Calculations on Ga<sub>3</sub>Al<sub>2</sub>N<sub>2</sub>P<sub>3</sub> in Cm with PET-OMAD-S (machine-learned potential) yield a G<sub>H</sub> of 57.32 GPa, an E<sub>VRH</sub> of 146.0 GPa, an isotropic Poisson ratio (VRH) of 0.274, an empirical Vickers hardness estimate of 8.656 GPa, a speed of sound (longitudinal, polycrystalline) of 6.776 km/s and a transverse wave speed c<sub>T</sub> in a polycrystalline solid of 3.783 km/s. Calculations on Pt8PdCu2 in C2/m with PET-OMAD-S (machine-learned potential) yield a G<sub>H</sub> of 65.57 GPa, an E<sub>VRH</sub> of 180.4 GPa, an isotropic Poisson ratio (VRH) of 0.376, a speed of sound (longitudinal, polycrystalline) of 4.180 km/s, a transverse wave speed c<sub>T</sub> in a polycrystalline solid of 1.864 km/s and a Debye temperature (elastic) of 257.6 K. Calculations on CsMgInAs<sub>2</sub> in C2/m with PET-MAD-S 1.6 (machine-learned potential) yield a G<sub>H</sub> of 8.68 GPa, an E<sub>VRH</sub> of 23.19 GPa, an isotropic Poisson ratio (VRH) of 0.336, a speed of sound (longitudinal, polycrystalline) of 2.846 km/s, a transverse wave speed c<sub>T</sub> in a polycrystalline solid of 1.415 km/s and a Debye temperature (elastic) of 148.4 K. With PET-OMat-S (machine-learned potential), we obtain for TiRuFeGe in F-43m a G<sub>H</sub> of 111.0 GPa, an E<sub>VRH</sub> of 284.4 GPa, a second-order elastic constant C<sub>11</sub> of 371.1 GPa, a second-order elastic constant C<sub>12</sub> of 138.9 GPa, a second-order elastic constant C<sub>44</sub> of 107.7 GPa and an isotropic Poisson ratio (VRH) of 0.281. With PET-MAD-S 1.6 (machine-learned potential), we obtain for SrInP in P4/nmm a G<sub>H</sub> of 24.70 GPa, an E<sub>VRH</sub> of 60.99 GPa, a second-order elastic constant C<sub>11</sub> of 67.22 GPa, a second-order elastic constant C<sub>12</sub> of 37.70 GPa, a second-order elastic constant C<sub>13</sub> of 11.67 GPa and a second-order elastic constant C<sub>33</sub> of 88.16 GPa. Calculations on HfCo<sub>2</sub>Ga<sub>5</sub> in I4/mmm with MACE-MPA-0 (machine-learned potential) yield a G<sub>H</sub> of 58.49 GPa, an E<sub>VRH</sub> of 151.4 GPa, a second-order elastic constant C<sub>11</sub> of 194.5 GPa, a second-order elastic constant C<sub>12</sub> of 70.10 GPa, a second-order elastic constant C<sub>13</sub> of 95.23 GPa and a second-order elastic constant C<sub>33</sub> of 193.8 GPa. Calculations on PdPt<sub>3</sub>Ni<sub>6</sub> in Pm with EAM (force field) yield a G<sub>H</sub> of 53.33 GPa, an E<sub>VRH</sub> of 146.9 GPa, a highest phonon frequency at q = 0 for the cell used in the calculation of 282.2 cm⁻¹, a formation energy referenced to the Pm phases of Pt<sub>2</sub>Ni<sub>3</sub> and Pd<sub>2</sub>Ni<sub>3</sub> of 3.424 meV atom⁻¹, an isotropic Poisson ratio (VRH) of 0.378 and a speed of sound (longitudinal, polycrystalline) of 4.379 km/s. Calculations on WMoS<sub>3</sub>Te in Pm with PET-OMat-S+D3(BJ) (machine-learned potential) yield a G<sub>H</sub> of 31.66 GPa, an E<sub>VRH</sub> of 79.55 GPa and an isotropic Poisson ratio (VRH) of 0.257. Calculations on Fe<sub>3</sub>Co<sub>2</sub>Ni in P4mm with MEAM (force field) yield a G<sub>H</sub> of 67.45 GPa, an E<sub>VRH</sub> of 181.4 GPa, a second-order elastic constant C<sub>11</sub> of 327.9 GPa, a second-order elastic constant C<sub>12</sub> of 90.76 GPa, a second-order elastic constant C<sub>13</sub> of 161.2 GPa and a second-order elastic constant C<sub>33</sub> of 272.9 GPa. With SevenNet-0 (machine-learned potential), we obtain for ZrNbTiGe<sub>2</sub> in Cmmm a G<sub>H</sub> of 41.25 GPa, an E<sub>VRH</sub> of 113.0 GPa, a highest phonon frequency at q = 0 for the cell used in the calculation of 251.2 cm⁻¹, a formation energy referenced to the P4/mbm phases of Zr<sub>2</sub>TiGe<sub>2</sub> and Nb<sub>2</sub>TiGe<sub>2</sub> of -0.845 meV atom⁻¹, an isotropic Poisson ratio (VRH) of 0.369 and a speed of sound (longitudinal, polycrystalline) of 5.332 km/s. Calculations on Nb<sub>5</sub>Mn<sub>4</sub>Ru in P4/mmm with MACE-MPA-0 (machine-learned potential) yield a G<sub>H</sub> of 75.70 GPa, an E<sub>VRH</sub> of 204.2 GPa, a second-order elastic constant C<sub>11</sub> of 365.5 GPa, a second-order elastic constant C<sub>12</sub> of 155.6 GPa, a second-order elastic constant C<sub>13</sub> of 161.6 GPa and a second-order elastic constant C<sub>33</sub> of 335.6 GPa. With PET-OMAD-S (machine-learned potential), we obtain for Cu2Ta3NbSb6 in Fmm2 a G<sub>H</sub> of 73.66 GPa, an E<sub>VRH</sub> of 186.7 GPa, a highest phonon frequency at q = 0 for the cell used in the calculation of 232.9 cm⁻¹, a formation energy referenced to the P-4m2 phases of CuNb<sub>2</sub>Sb<sub>3</sub> and CuTa<sub>2</sub>Sb<sub>3</sub> of -0.373 meV atom⁻¹, an isotropic Poisson ratio (VRH) of 0.267 and a speed of sound (longitudinal, polycrystalline) of 4.646 km/s. With PET-OMAD-S (machine-learned potential), we obtain for CuGe<sub>2</sub>P<sub>3</sub> in Cc a G<sub>H</sub> of 42.45 GPa, an E<sub>VRH</sub> of 109.5 GPa, an isotropic Poisson ratio (VRH) of 0.290, a speed of sound (longitudinal, polycrystalline) of 5.705 km/s, a transverse wave speed c<sub>T</sub> in a polycrystalline solid of 3.104 km/s and a Debye temperature (elastic) of 386.7 K. In the lab, CuGe2P3 (sphalerite, F-43m) shows a Debye temperature of 710 K (calorimetric, high-temperature limit, approximate, from heat capacity at 180-550 K, heat flow calorimetry). With r2SCAN, we obtain for Ba<sub>2</sub>Sr<sub>3</sub>Ca in Amm2 a G<sub>H</sub> of 4.01 GPa, an E<sub>VRH</sub> of 10.66 GPa, a highest phonon frequency at q = 0 for the cell used in the calculation of 103.5 cm⁻¹, a formation energy referenced to the P-62m phases of Ba<sub>5</sub>Ca and Sr<sub>5</sub>Ca of 10.39 meV atom⁻¹, an isotropic Poisson ratio (VRH) of 0.330 and a speed of sound (longitudinal, polycrystalline) of 2.377 km/s. Calculations on Cs<sub>3</sub>RbPd<sub>2</sub>H<sub>4</sub> in Amm2 with HSE06 yield a G<sub>H</sub> of 5.24 GPa, an E<sub>VRH</sub> of 13.86 GPa, a formation energy referenced to the I4/mmm phases of Cs<sub>2</sub>PdH<sub>2</sub> and Rb<sub>2</sub>PdH<sub>2</sub> of 4.406 meV atom⁻¹, an isotropic Poisson ratio (VRH) of 0.322, a speed of sound (longitudinal, polycrystalline) of 2.153 km/s and a transverse wave speed c<sub>T</sub> in a polycrystalline solid of 1.103 km/s. Calculations on Cd<sub>2</sub>GeSiP<sub>4</sub> in I-4 with MACE-MPA-0+D3(BJ) (machine-learned potential) yield a G<sub>H</sub> of 26.66 GPa, an E<sub>VRH</sub> of 72.06 GPa, a second-order elastic constant C<sub>11</sub> of 124.1 GPa, a second-order elastic constant C<sub>12</sub> of 76.91 GPa, a second-order elastic constant C<sub>13</sub> of 69.15 GPa and a second-order elastic constant C<sub>33</sub> of 80.67 GPa.